With r2SCAN + T-matrix, we obtain for Ni on Si's site in 4H-SiC (P63mc) (4H polytype, hexagonal (h) Si site, charge -2, 2 unpaired electrons) (remark: not checked against measurements; the defect's scattering is probably a little low; a charged defect's resonance can depend on the cell's size; leaves out scattering by the defect's spin or reorientation) a lowest phonon resonance frequency (sharp or broad resonance) in the scattering phase shifts of 5.1 THz.
Calculations on a tin dopant on an aluminum site in sapphire (alumina) (in the q = +1 charge state) with HSE06 (partly with r2SCAN force constants) + T-matrix (remark: not checked against measurements; the defect's scattering is probably a little low; a charged defect's resonance can depend on the cell's size) yield a lowest phonon resonance frequency (sharp or broad resonance) in the scattering phase shifts of 4.9 THz.